Computed values

Q: What does DFT (PBEsol) give for monoclinic RhCuSe4 (space group P2/m, No. 10)?
A: The ΔEf is -0.30 eV/atom.

Q: What does HSEsol give for Sr substituting for Ba (14-fold site) in Ba2Mg3Si4 (space group P-1) (1 in 8)?
A: The electronic density of states near the Fermi level (within about 0.4 eV) is 0.213 states/eV per atom.

Task: estimate the SevenNet-0 (machine-learned potential) result for orthorhombic Sc2BiSbO8 (space group Cmmm, No. 65).
Answer: bulk elastic modulus 150 GPa

Task: estimate the hybrid DFT (HSE06) result for a (101) film of Nb5Ga3 (thickness ~11 Å, W replacing the outermost Nb atoms).
Answer: work function 4.38 eV